Computed values

LaTeO₄F (C2/m, #12)
functional: HSE06 hybrid DFT
theoretical minimum vertical band gap: 5.141 eV